Relaxed structures from a DFT study of the reaction N (adatom) + Si (top layer) → N (top layer) + Si (adatom) (an adatom's exchange into the top layer) on clean Si0.75Ge0.25(001)-2×1, strained to the lattice of Si (−1.0%)

They can include metastable forms and reference structures, such as a clean host or a free molecule. Learned potentials proposed many of the starting structures, and made any amorphous part.

A slab (Ge27H32NSi85, net moment 1 μB), relaxed in r2SCAN+rVV10 with the first 64 atoms held:
145
Lattice="15.3748 0 0 0 15.3748 0 0 0 22.5" pbc="T T F"
H 1.922 0.796 6.033
H 5.766 0.796 6.033
H 9.609 0.796 6.033
H 13.453 0.758 6
H 1.922 3.047 6.033
H 5.766 3.047 6.033
H 9.609 3.047 6.033
H 13.453 3.085 6
H 1.922 4.64 6.033
H 5.766 4.64 6.033
H 9.609 4.602 6
H 13.453 4.602 6
H 1.922 6.891 6.033
H 5.766 6.891 6.033
H 9.609 6.929 6
H 13.453 6.929 6
H 1.922 8.446 6
H 5.766 8.483 6.033
H 9.609 8.483 6.033
H 13.453 8.483 6.033
H 5.766 10.735 6.033
H 9.609 10.735 6.033
H 13.453 10.735 6.033
H 1.922 10.773 6
H 1.922 12.327 6.033
H 5.766 12.327 6.033
H 9.609 12.327 6.033
H 13.453 12.327 6.033
H 1.922 14.579 6.033
H 5.766 14.579 6.033
H 9.609 14.579 6.033
H 13.453 14.579 6.033
Si 1.922 1.922 7.009
Si 5.766 1.922 7.009
Si 9.609 1.922 7.009
Ge 13.453 1.922 7.009
Si 1.922 5.766 7.009
Si 5.766 5.766 7.009
Ge 9.609 5.766 7.009
Ge 13.453 5.766 7.009
Ge 1.922 9.609 7.009
Si 5.766 9.609 7.009
Si 9.609 9.609 7.009
Si 13.453 9.609 7.009
Si 1.922 13.453 7.009
Si 5.766 13.453 7.009
Si 9.609 13.453 7.009
Si 13.453 13.453 7.009
Si 0 1.922 8.391
Ge 3.844 1.922 8.391
Si 7.687 1.922 8.391
Si 11.531 1.922 8.391
Ge 0 5.766 8.391
Si 3.844 5.766 8.391
Si 7.687 5.766 8.391
Si 11.531 5.766 8.391
Si 0 9.609 8.391
Si 3.844 9.609 8.391
Si 7.687 9.609 8.391
Si 11.531 9.609 8.391
Ge 0 13.453 8.391
Ge 3.844 13.453 8.391
Si 7.687 13.453 8.391
Si 11.531 13.453 8.391
Si 7.601 3.847 9.737
Si 11.559 3.844 9.738
Si 3.89 7.686 9.74
Si 7.663 11.53 9.747
Si 11.532 11.53 9.742
Ge 3.898 0.002 9.831
Si 15.361 0.03 9.766
Si 15.319 3.817 9.776
Si 3.84 3.867 9.772
Si 0.029 7.71 9.755
Ge 7.684 7.687 9.806
Ge 11.564 7.69 9.794
Si 3.842 11.509 9.76
Si 15.349 11.506 9.762
Si 7.682 15.372 9.769
Ge 11.571 15.371 9.804
Ge 9.572 3.843 11.043
Si 1.965 7.692 11.042
Si 1.906 0.013 11.075
Si 1.886 3.838 11.055
Si 1.905 11.53 11.051
Si 9.597 11.525 11.05
Si 9.596 15.347 11.123
Si 13.513 0.022 11.232
Si 5.725 3.85 11.193
Si 13.421 3.81 11.206
Si 5.744 7.671 11.201
Si 9.638 7.707 11.168
Ge 13.538 7.696 11.245
Ge 13.435 11.531 11.222
Ge 5.748 11.553 11.221
Si 5.827 15.37 11.237
Si 1.906 1.924 12.401
Si 9.588 1.911 12.428
Si 1.91 5.767 12.375
Si 1.924 9.61 12.386
Si 9.608 13.402 12.439
Si 1.922 13.461 12.38
Si 9.621 5.757 12.455
Si 9.643 9.664 12.467
Si 13.408 1.922 12.635
Si 5.75 13.494 12.65
Si 13.52 13.494 12.613
Ge 5.729 1.935 12.653
Ge 13.472 5.715 12.691
Ge 5.733 5.763 12.66
Ge 5.74 9.561 12.661
Si 13.493 9.608 12.677
Si 3.694 1.825 13.943
Si 11.417 1.842 13.923
Si 3.692 5.872 13.937
Si 3.705 9.452 13.945
Si 11.508 9.472 13.943
Si 7.765 9.635 13.945
Si 0.122 9.725 13.931
Si 0.114 13.341 13.911
Si 7.735 13.423 13.925
Si 3.736 13.602 13.9
Ge 11.522 13.587 13.935
Ge 0.043 2.027 13.967
Ge 7.761 2.055 14.033
Si 0.145 5.651 13.957
Ge 7.779 5.656 14.04
Si 11.439 5.85 13.977
Si 8.708 0.011 14.677
Si 2.826 3.849 14.676
Si 10.566 3.847 14.734
Si 0.995 7.694 14.677
Si 8.746 7.689 14.707
Ge 2.873 11.538 14.722
Si 0.981 15.353 14.695
Si 11.004 11.51 14.952
Si 8.098 11.536 15.315
Si 10.919 0.042 15.413
Si 3.206 7.667 15.418
Si 10.964 7.685 15.412
Si 0.571 11.54 15.411
Ge 3.267 0.003 15.536
Si 0.627 3.871 15.457
Ge 8.309 3.844 15.696
N 9.664 11.527 15.873

A slab (Ge27H32NSi85, net moment 1 μB), relaxed in r2SCAN+rVV10 with the first 64 atoms held:
145
Lattice="15.3748 0 0 0 15.3748 0 0 0 22.5" pbc="T T F"
H 1.922 0.796 6.033
H 5.766 0.796 6.033
H 9.609 0.796 6.033
H 13.453 0.758 6
H 1.922 3.047 6.033
H 5.766 3.047 6.033
H 9.609 3.047 6.033
H 13.453 3.085 6
H 1.922 4.64 6.033
H 5.766 4.64 6.033
H 9.609 4.602 6
H 13.453 4.602 6
H 1.922 6.891 6.033
H 5.766 6.891 6.033
H 9.609 6.929 6
H 13.453 6.929 6
H 1.922 8.446 6
H 5.766 8.483 6.033
H 9.609 8.483 6.033
H 13.453 8.483 6.033
H 5.766 10.735 6.033
H 9.609 10.735 6.033
H 13.453 10.735 6.033
H 1.922 10.773 6
H 1.922 12.327 6.033
H 5.766 12.327 6.033
H 9.609 12.327 6.033
H 13.453 12.327 6.033
H 1.922 14.579 6.033
H 5.766 14.579 6.033
H 9.609 14.579 6.033
H 13.453 14.579 6.033
Si 1.922 1.922 7.009
Si 5.766 1.922 7.009
Si 9.609 1.922 7.009
Ge 13.453 1.922 7.009
Si 1.922 5.766 7.009
Si 5.766 5.766 7.009
Ge 9.609 5.766 7.009
Ge 13.453 5.766 7.009
Ge 1.922 9.609 7.009
Si 5.766 9.609 7.009
Si 9.609 9.609 7.009
Si 13.453 9.609 7.009
Si 1.922 13.453 7.009
Si 5.766 13.453 7.009
Si 9.609 13.453 7.009
Si 13.453 13.453 7.009
Si 0 1.922 8.391
Ge 3.844 1.922 8.391
Si 7.687 1.922 8.391
Si 11.531 1.922 8.391
Ge 0 5.766 8.391
Si 3.844 5.766 8.391
Si 7.687 5.766 8.391
Si 11.531 5.766 8.391
Si 0 9.609 8.391
Si 3.844 9.609 8.391
Si 7.687 9.609 8.391
Si 11.531 9.609 8.391
Ge 0 13.453 8.391
Ge 3.844 13.453 8.391
Si 7.687 13.453 8.391
Si 11.531 13.453 8.391
Si 7.651 3.843 9.73
Si 11.595 3.838 9.725
Si 7.696 11.533 9.73
Si 11.563 11.536 9.727
Si 7.632 0.002 9.759
Ge 11.552 -0.001 9.798
Si 15.33 0.025 9.785
Si 15.367 3.822 9.782
Si 3.874 3.872 9.776
Si 3.847 7.691 9.752
Ge 7.625 7.684 9.786
Ge 11.528 7.688 9.777
Si 15.37 7.715 9.776
Si 0.019 11.5 9.771
Si 3.868 11.501 9.776
Ge 3.858 15.371 9.846
Ge 9.63 3.845 11.041
Si 9.634 11.538 11.019
Si 9.552 -0.001 11.072
Si 1.937 3.866 11.085
Si 1.923 7.705 11.085
Si 9.577 7.695 11.108
Si 1.943 11.496 11.098
Si 1.864 15.373 11.112
Si 5.787 3.832 11.174
Si 13.458 3.788 11.183
Si 5.7 7.691 11.21
Ge 5.808 11.565 11.209
Ge 13.469 11.557 11.2
Si 13.464 0.009 11.259
Ge 13.47 7.717 11.252
Si 5.786 15.349 11.258
Si 1.908 1.939 12.412
Si 9.608 1.907 12.413
Si 1.927 5.798 12.437
Si 9.622 5.777 12.423
Si 9.621 9.639 12.383
Si 1.922 13.432 12.416
Si 9.598 13.442 12.369
Si 1.941 9.583 12.485
Si 13.412 1.924 12.649
Ge 5.739 5.745 12.615
Ge 13.401 5.697 12.636
Ge 5.725 1.93 12.656
Ge 5.783 9.599 12.661
Si 13.401 9.658 12.661
Si 5.783 13.472 12.689
Si 13.51 13.476 12.652
Si 11.421 2.048 13.938
Si 3.751 5.623 13.949
Si 0.045 5.711 13.909
Si 7.832 9.511 13.936
Si 0.01 9.68 13.917
Si 11.411 9.735 13.933
Si 3.757 13.322 13.922
Ge 11.468 13.35 13.927
Si 0.12 13.535 13.943
Si 7.813 13.533 13.931
Ge 0.05 1.812 13.984
Ge 7.778 1.774 13.992
Si 3.695 2.067 13.95
Si 11.402 5.633 13.976
Ge 7.782 5.902 13.975
Si 3.784 9.757 13.98
Si 10.54 0.019 14.673
Si 1.054 3.808 14.741
Si 10.559 7.693 14.668
Si 8.708 11.523 14.668
Ge 2.862 15.363 14.726
Ge 8.705 3.836 14.848
Si 0.968 11.566 14.817
Si 3.279 7.691 14.913
Si 0.491 7.697 15.064
Si 8.354 7.75 15.435
Si 10.923 11.516 15.446
Si 0.577 15.322 15.447
Si 8.338 15.295 15.446
Si 11.028 3.829 15.48
Si 3.277 3.851 15.461
Ge 3.299 11.553 15.582
N 1.935 7.701 15.86

A slab (Ge27H32NSi85, net moment 1 μB), relaxed in r2SCAN+rVV10 with the first 64 atoms held:
145
Lattice="15.3748 0 0 0 15.3748 0 0 0 22.5" pbc="T T F"
H 1.922 0.796 6.033
H 5.766 0.796 6.033
H 9.609 0.796 6.033
H 13.453 0.758 6
H 1.922 3.047 6.033
H 5.766 3.047 6.033
H 9.609 3.047 6.033
H 13.453 3.085 6
H 1.922 4.64 6.033
H 5.766 4.64 6.033
H 9.609 4.602 6
H 13.453 4.602 6
H 1.922 6.891 6.033
H 5.766 6.891 6.033
H 9.609 6.929 6
H 13.453 6.929 6
H 1.922 8.446 6
H 5.766 8.483 6.033
H 9.609 8.483 6.033
H 13.453 8.483 6.033
H 5.766 10.735 6.033
H 9.609 10.735 6.033
H 13.453 10.735 6.033
H 1.922 10.773 6
H 1.922 12.327 6.033
H 5.766 12.327 6.033
H 9.609 12.327 6.033
H 13.453 12.327 6.033
H 1.922 14.579 6.033
H 5.766 14.579 6.033
H 9.609 14.579 6.033
H 13.453 14.579 6.033
Si 1.922 1.922 7.009
Si 5.766 1.922 7.009
Si 9.609 1.922 7.009
Ge 13.453 1.922 7.009
Si 1.922 5.766 7.009
Si 5.766 5.766 7.009
Ge 9.609 5.766 7.009
Ge 13.453 5.766 7.009
Ge 1.922 9.609 7.009
Si 5.766 9.609 7.009
Si 9.609 9.609 7.009
Si 13.453 9.609 7.009
Si 1.922 13.453 7.009
Si 5.766 13.453 7.009
Si 9.609 13.453 7.009
Si 13.453 13.453 7.009
Si 0 1.922 8.391
Ge 3.844 1.922 8.391
Si 7.687 1.922 8.391
Si 11.531 1.922 8.391
Ge 0 5.766 8.391
Si 3.844 5.766 8.391
Si 7.687 5.766 8.391
Si 11.531 5.766 8.391
Si 0 9.609 8.391
Si 3.844 9.609 8.391
Si 7.687 9.609 8.391
Si 11.531 9.609 8.391
Ge 0 13.453 8.391
Ge 3.844 13.453 8.391
Si 7.687 13.453 8.391
Si 11.531 13.453 8.391
Si 7.607 3.853 9.75
Si 3.876 7.681 9.727
Si 3.824 11.517 9.746
Si 7.675 11.527 9.743
Si 11.55 11.54 9.725
Si 15.349 0.027 9.774
Si 15.316 3.818 9.778
Si 3.851 3.873 9.786
Si 11.539 3.85 9.756
Si 0.032 7.711 9.756
Ge 7.683 7.684 9.792
Ge 11.603 7.678 9.764
Si 15.35 11.509 9.761
Si 7.672 15.369 9.773
Ge 11.55 15.365 9.82
Ge 3.91 15.369 9.851
Si 1.965 7.692 11.045
Si 9.626 11.523 11.025
Si 1.901 0.015 11.078
Si 1.886 3.841 11.056
Ge 9.555 3.865 11.098
Si 9.673 7.652 11.088
Si 1.901 11.535 11.057
Si 9.564 15.339 11.147
Si 13.414 3.817 11.208
Si 5.743 3.87 11.222
Si 5.727 7.656 11.171
Ge 13.547 7.697 11.249
Ge 13.44 11.536 11.222
Ge 5.732 11.58 11.181
Si 13.496 0.015 11.251
Si 5.846 15.353 11.285
Si 9.785 9.598 12.317
Si 1.901 1.927 12.402
Si 9.562 1.906 12.446
Si 1.91 5.769 12.38
Si 1.923 9.611 12.389
Si 1.916 13.466 12.389
Si 9.597 5.805 12.504
Si 9.572 13.375 12.458
Si 13.397 1.929 12.64
Ge 5.64 9.579 12.57
Si 13.501 13.483 12.64
Ge 5.734 1.945 12.675
Ge 13.458 5.721 12.698
Ge 5.763 5.805 12.701
Si 13.497 9.617 12.675
Si 5.777 13.444 12.707
Si 7.797 9.633 13.51
Si 3.688 1.832 13.944
Si 11.396 1.879 13.919
Si 3.695 5.882 13.941
Si 11.513 9.486 13.919
Si 0.121 9.723 13.935
Si 0.106 13.339 13.926
Ge 11.472 13.517 13.941
Si 3.733 13.6 13.911
Ge 0.036 2.031 13.967
Si 0.138 5.652 13.955
Si 11.436 5.907 13.998
Si 3.689 9.455 13.969
Si 7.761 13.258 14.041
Ge 7.76 2.093 14.067
Ge 7.811 5.952 14.127
Si 2.825 3.859 14.678
Si 10.556 3.906 14.745
Si 0.995 7.691 14.679
Ge 2.86 11.544 14.735
Si 0.968 15.355 14.702
Si 8.661 15.353 14.733
Si 8.849 8.04 15.031
Si 8.721 11.245 14.996
Si 11.039 11.462 15.064
Si 10.884 0.033 15.324
N 8.105 9.615 15.313
Si 3.204 7.663 15.435
Si 0.563 11.534 15.422
Ge 3.258 0.01 15.538
Si 0.625 3.875 15.456
Si 11.15 7.751 15.488
Ge 8.314 3.968 15.694

A slab (Ge27H32NSi85, net moment 1 μB), relaxed in r2SCAN+rVV10 with the first 64 atoms held:
145
Lattice="15.3748 0 0 0 15.3748 0 0 0 22.5" pbc="T T F"
H 1.922 0.796 6.033
H 5.766 0.796 6.033
H 9.609 0.796 6.033
H 13.453 0.758 6
H 1.922 3.047 6.033
H 5.766 3.047 6.033
H 9.609 3.047 6.033
H 13.453 3.085 6
H 1.922 4.64 6.033
H 5.766 4.64 6.033
H 9.609 4.602 6
H 13.453 4.602 6
H 1.922 6.891 6.033
H 5.766 6.891 6.033
H 9.609 6.929 6
H 13.453 6.929 6
H 1.922 8.446 6
H 5.766 8.483 6.033
H 9.609 8.483 6.033
H 13.453 8.483 6.033
H 5.766 10.735 6.033
H 9.609 10.735 6.033
H 13.453 10.735 6.033
H 1.922 10.773 6
H 1.922 12.327 6.033
H 5.766 12.327 6.033
H 9.609 12.327 6.033
H 13.453 12.327 6.033
H 1.922 14.579 6.033
H 5.766 14.579 6.033
H 9.609 14.579 6.033
H 13.453 14.579 6.033
Si 1.922 1.922 7.009
Si 5.766 1.922 7.009
Si 9.609 1.922 7.009
Ge 13.453 1.922 7.009
Si 1.922 5.766 7.009
Si 5.766 5.766 7.009
Ge 9.609 5.766 7.009
Ge 13.453 5.766 7.009
Ge 1.922 9.609 7.009
Si 5.766 9.609 7.009
Si 9.609 9.609 7.009
Si 13.453 9.609 7.009
Si 1.922 13.453 7.009
Si 5.766 13.453 7.009
Si 9.609 13.453 7.009
Si 13.453 13.453 7.009
Si 0 1.922 8.391
Ge 3.844 1.922 8.391
Si 7.687 1.922 8.391
Si 11.531 1.922 8.391
Ge 0 5.766 8.391
Si 3.844 5.766 8.391
Si 7.687 5.766 8.391
Si 11.531 5.766 8.391
Si 0 9.609 8.391
Si 3.844 9.609 8.391
Si 7.687 9.609 8.391
Si 11.531 9.609 8.391
Ge 0 13.453 8.391
Ge 3.844 13.453 8.391
Si 7.687 13.453 8.391
Si 11.531 13.453 8.391
Si 11.592 3.848 9.746
Si 7.657 3.851 9.747
Si 3.852 7.691 9.747
Si 7.707 11.525 9.747
Si 11.561 11.528 9.748
Si 7.631 0.001 9.761
Ge 11.547 -0.001 9.795
Si 15.321 0.025 9.78
Si 15.363 3.813 9.767
Si 3.879 3.862 9.758
Ge 7.631 7.684 9.801
Ge 11.528 7.689 9.784
Si 15.356 7.715 9.761
Si 0.014 11.509 9.754
Si 3.881 11.513 9.751
Ge 3.855 15.369 9.848
Si 1.94 3.834 11.04
Si 1.912 7.695 11.044
Si 1.953 11.523 11.038
Si 9.551 -0.001 11.075
Ge 9.629 3.876 11.09
Si 9.585 7.693 11.137
Si 9.637 11.505 11.071
Si 1.852 15.37 11.105
Si 5.771 3.832 11.171
Si 13.48 3.798 11.192
Si 5.696 7.685 11.219
Ge 13.49 11.547 11.211
Ge 5.795 11.567 11.204
Si 13.459 0.012 11.254
Ge 13.473 7.715 11.253
Si 5.783 15.352 11.262
Si 1.905 1.933 12.4
Si 9.606 1.906 12.422
Si 1.907 5.762 12.36
Si 1.925 9.615 12.383
Si 1.93 13.424 12.401
Si 9.6 13.442 12.379
Si 9.645 5.814 12.503
Si 9.641 9.6 12.467
Si 13.41 1.924 12.645
Ge 5.694 5.735 12.621
Si 13.503 13.48 12.647
Ge 5.729 1.935 12.658
Ge 13.487 5.705 12.654
Ge 5.728 9.605 12.66
Si 13.477 9.65 12.676
Si 5.793 13.469 12.688
Si 11.424 2.042 13.942
Si 3.692 2.078 13.94
Si 3.675 5.647 13.927
Si 0.142 5.869 13.926
Si 0.112 9.525 13.914
Si 7.755 9.603 13.944
Si 3.761 13.323 13.913
Ge 11.47 13.363 13.939
Si 0.111 13.544 13.942
Si 7.816 13.555 13.943
Ge 0.05 1.828 13.976
Ge 7.779 1.776 14.002
Si 11.494 5.62 13.982
Ge 7.716 5.83 13.991
Si 3.7 9.718 13.954
Si 11.494 9.746 13.951
Si 10.539 0.024 14.685
Si 1.018 3.862 14.713
Si 2.821 7.689 14.658
Si 0.991 11.535 14.69
Si 8.722 11.559 14.672
Ge 2.866 15.368 14.729
Ge 8.737 3.818 14.846
Si 11.01 7.688 14.941
Si 3.238 3.863 15.435
Si 0.603 7.701 15.372
Si 8.122 7.756 15.374
Si 10.93 11.521 15.445
Si 11.049 3.826 15.48
Ge 3.277 11.539 15.543
Si 0.576 15.331 15.451
Si 8.333 15.306 15.463
N 9.694 7.694 15.903

A slab (Ge27H32NSi85, net moment 1 μB), relaxed in r2SCAN+rVV10 with the first 64 atoms held:
145
Lattice="15.3748 0 0 0 15.3748 0 0 0 22.5" pbc="T T F"
H 1.922 0.796 6.033
H 5.766 0.796 6.033
H 9.609 0.796 6.033
H 13.453 0.758 6
H 1.922 3.047 6.033
H 5.766 3.047 6.033
H 9.609 3.047 6.033
H 13.453 3.085 6
H 1.922 4.64 6.033
H 5.766 4.64 6.033
H 9.609 4.602 6
H 13.453 4.602 6
H 1.922 6.891 6.033
H 5.766 6.891 6.033
H 9.609 6.929 6
H 13.453 6.929 6
H 1.922 8.446 6
H 5.766 8.483 6.033
H 9.609 8.483 6.033
H 13.453 8.483 6.033
H 5.766 10.735 6.033
H 9.609 10.735 6.033
H 13.453 10.735 6.033
H 1.922 10.773 6
H 1.922 12.327 6.033
H 5.766 12.327 6.033
H 9.609 12.327 6.033
H 13.453 12.327 6.033
H 1.922 14.579 6.033
H 5.766 14.579 6.033
H 9.609 14.579 6.033
H 13.453 14.579 6.033
Si 1.922 1.922 7.009
Si 5.766 1.922 7.009
Si 9.609 1.922 7.009
Ge 13.453 1.922 7.009
Si 1.922 5.766 7.009
Si 5.766 5.766 7.009
Ge 9.609 5.766 7.009
Ge 13.453 5.766 7.009
Ge 1.922 9.609 7.009
Si 5.766 9.609 7.009
Si 9.609 9.609 7.009
Si 13.453 9.609 7.009
Si 1.922 13.453 7.009
Si 5.766 13.453 7.009
Si 9.609 13.453 7.009
Si 13.453 13.453 7.009
Si 0 1.922 8.391
Ge 3.844 1.922 8.391
Si 7.687 1.922 8.391
Si 11.531 1.922 8.391
Ge 0 5.766 8.391
Si 3.844 5.766 8.391
Si 7.687 5.766 8.391
Si 11.531 5.766 8.391
Si 0 9.609 8.391
Si 3.844 9.609 8.391
Si 7.687 9.609 8.391
Si 11.531 9.609 8.391
Ge 0 13.453 8.391
Ge 3.844 13.453 8.391
Si 7.687 13.453 8.391
Si 11.531 13.453 8.391
Si 7.622 3.838 9.714
Si 11.552 3.84 9.731
Si 0.004 7.724 9.749
Si 7.649 11.527 9.748
Si 11.544 11.531 9.738
Si 0.007 0.033 9.796
Si 7.662 0.009 9.777
Ge 11.591 0.001 9.797
Si 15.301 3.808 9.755
Si 3.833 3.868 9.764
Si 3.874 7.688 9.753
Ge 7.691 7.693 9.779
Ge 11.574 7.689 9.78
Si 0.005 11.495 9.792
Si 3.841 11.502 9.776
Ge 3.899 0.001 9.855
Si 1.861 3.812 11.019
Ge 9.573 3.838 11.044
Si 1.924 7.695 11.041
Si 9.596 11.529 11.017
Si 1.926 0.036 11.143
Si 9.602 0.003 11.079
Si 5.754 3.821 11.139
Si 9.641 7.684 11.125
Si 1.937 11.495 11.124
Si 13.408 3.792 11.187
Si 5.77 7.716 11.177
Ge 13.443 11.534 11.233
Si 5.82 0.006 11.294
Si 13.517 0.009 11.254
Ge 13.519 7.717 11.258
Ge 5.738 11.558 11.251
Si 1.747 5.742 12.292
Si 9.597 1.91 12.428
Si 9.617 5.758 12.441
Si 9.633 9.637 12.393
Si 9.593 13.435 12.362
Si 1.947 13.455 12.42
Si 1.938 1.977 12.461
Ge 5.874 5.759 12.527
Si 1.946 9.545 12.484
Si 13.426 1.92 12.639
Ge 13.434 5.704 12.645
Ge 5.701 1.986 12.698
Ge 5.789 9.562 12.718
Si 13.466 9.633 12.714
Si 5.782 13.486 12.714
Si 13.514 13.477 12.654
Si 3.729 5.797 13.478
Si 11.431 1.827 13.918
Si 0.062 5.632 13.935
Si 11.442 9.499 13.943
Si 7.821 13.337 13.929
Si 0.132 13.364 13.939
Ge 11.462 13.551 13.923
Ge 0.049 2.064 13.985
Si 3.674 2.112 14.049
Ge 7.766 2.056 14.031
Si 11.429 5.843 13.957
Si 0.108 9.681 13.965
Si 7.857 9.75 13.96
Si 3.753 13.634 13.953
Ge 7.8 5.673 14.052
Si 3.772 9.374 14.061
Si 0.99 0.022 14.712
Si 10.582 3.831 14.736
Si 8.737 7.738 14.703
Si 10.537 11.507 14.697
Si 8.697 15.367 14.673
Ge 2.892 11.523 14.791
Si 2.69 4.159 15.002
Si 2.82 7.371 15.015
Si 0.505 7.635 15.037
N 3.447 5.732 15.278
Si 10.914 0.027 15.402
Si 10.958 7.682 15.398
Si 0.597 11.53 15.375
Si 8.315 11.555 15.439
Ge 3.26 0.122 15.524
Si 0.405 3.921 15.534
Ge 8.321 3.843 15.704

A slab (Ge27H32NSi85, net moment 1 μB), relaxed in r2SCAN+rVV10 with the first 64 atoms held:
145
Lattice="15.3748 0 0 0 15.3748 0 0 0 22.5" pbc="T T F"
H 1.922 0.796 6.033
H 5.766 0.796 6.033
H 9.609 0.796 6.033
H 13.453 0.758 6
H 1.922 3.047 6.033
H 5.766 3.047 6.033
H 9.609 3.047 6.033
H 13.453 3.085 6
H 1.922 4.64 6.033
H 5.766 4.64 6.033
H 9.609 4.602 6
H 13.453 4.602 6
H 1.922 6.891 6.033
H 5.766 6.891 6.033
H 9.609 6.929 6
H 13.453 6.929 6
H 1.922 8.446 6
H 5.766 8.483 6.033
H 9.609 8.483 6.033
H 13.453 8.483 6.033
H 5.766 10.735 6.033
H 9.609 10.735 6.033
H 13.453 10.735 6.033
H 1.922 10.773 6
H 1.922 12.327 6.033
H 5.766 12.327 6.033
H 9.609 12.327 6.033
H 13.453 12.327 6.033
H 1.922 14.579 6.033
H 5.766 14.579 6.033
H 9.609 14.579 6.033
H 13.453 14.579 6.033
Si 1.922 1.922 7.009
Si 5.766 1.922 7.009
Si 9.609 1.922 7.009
Ge 13.453 1.922 7.009
Si 1.922 5.766 7.009
Si 5.766 5.766 7.009
Ge 9.609 5.766 7.009
Ge 13.453 5.766 7.009
Ge 1.922 9.609 7.009
Si 5.766 9.609 7.009
Si 9.609 9.609 7.009
Si 13.453 9.609 7.009
Si 1.922 13.453 7.009
Si 5.766 13.453 7.009
Si 9.609 13.453 7.009
Si 13.453 13.453 7.009
Si 0 1.922 8.391
Ge 3.844 1.922 8.391
Si 7.687 1.922 8.391
Si 11.531 1.922 8.391
Ge 0 5.766 8.391
Si 3.844 5.766 8.391
Si 7.687 5.766 8.391
Si 11.531 5.766 8.391
Si 0 9.609 8.391
Si 3.844 9.609 8.391
Si 7.687 9.609 8.391
Si 11.531 9.609 8.391
Ge 0 13.453 8.391
Ge 3.844 13.453 8.391
Si 7.687 13.453 8.391
Si 11.531 13.453 8.391
Si 7.619 3.834 9.717
Si 11.59 3.846 9.728
Si 0.007 7.721 9.74
Si 3.853 7.691 9.744
Si 7.658 0.009 9.783
Ge 11.542 0.004 9.806
Si 15.319 0.033 9.786
Si -0.001 3.811 9.762
Si 3.878 3.865 9.762
Ge 7.616 7.697 9.785
Ge 11.515 7.691 9.788
Si 3.889 11.507 9.761
Si 7.719 11.52 9.759
Si 11.562 11.524 9.753
Si 15.372 11.499 9.777
Ge 3.866 15.373 9.85
Si 1.942 3.837 11.05
Ge 9.596 3.798 10.999
Si 1.919 7.695 11.046
Si 1.953 11.518 11.041
Si 9.575 0.026 11.138
Si 9.554 7.679 11.124
Si 9.655 11.477 11.093
Si 1.858 15.37 11.1
Si 5.762 3.837 11.182
Si 13.483 3.795 11.166
Si 5.691 7.68 11.216
Ge 13.503 7.733 11.201
Ge 5.81 11.544 11.227
Si 13.45 0.041 11.268
Ge 13.459 11.515 11.262
Si 5.795 15.372 11.267
Si 9.463 5.716 12.34
Si 1.908 1.928 12.402
Si 1.913 5.766 12.373
Si 1.931 9.611 12.388
Si 1.934 13.425 12.397
Si 9.609 13.424 12.386
Si 9.59 1.949 12.492
Si 9.656 9.586 12.516
Ge 5.722 5.749 12.637
Ge 13.583 5.727 12.576
Si 13.526 13.494 12.639
Ge 5.767 1.947 12.68
Si 13.39 1.975 12.672
Ge 5.758 9.57 12.692
Si 13.458 9.577 12.739
Si 5.781 13.476 12.671
Si 11.433 5.901 13.512
Si 3.709 2.079 13.932
Si 3.694 5.654 13.932
Si 0.124 9.506 13.933
Si 3.761 13.329 13.91
Si 7.803 13.544 13.915
Ge 11.497 13.503 13.921
Si 0.122 13.552 13.944
Ge 0.049 1.836 13.972
Si 11.422 2.257 14.028
Ge 7.75 5.736 14
Si 0.161 5.887 13.962
Si 7.782 9.416 14.003
Si 3.712 9.705 13.956
Ge 7.801 2.019 14.069
Si 11.477 9.378 14.07
Ge 2.872 0.003 14.727
Si 10.507 0.184 14.704
Si 1.024 3.863 14.719
Si 2.829 7.685 14.674
Si 0.988 11.533 14.686
Si 8.521 11.48 14.683
Si 10.426 7.41 15.022
Si 10.81 11.463 15.016
Si 10.341 4.237 15.084
Si 8.313 0.003 15.335
N 11.13 5.782 15.303
Si 3.242 3.863 15.425
Si 0.616 7.709 15.419
Si 8.127 7.615 15.479
Ge 3.275 11.537 15.531
Si 0.579 15.34 15.453
Ge 8.015 3.906 15.694
